Simulation summary

Cr9P8O32 (P-1, #2) by HSE06 -> computed smallest direct gap 0.07 eV